Computed values

* ordered W0.5Mo0.5O2 (Cm), two-dimensional structure, 2-layer slab: HSE06@PBE calculated Eg^dir 2.315 eV
* ordered Cs0.5K0.5F (P4/mmm), (110) surface, 8.8-Å-thick slab: HSE06@PBE calculated Eg^dir 6.225 eV
* alpha-quartz-type carbon dioxide: HSE06@PBE calculated Eg^dir 8.774 eV
* orthorhombic barium dichloride, (010) surface, 9.4-Å-thick slab: HSE06@PBE calculated Eg^dir 6.353 eV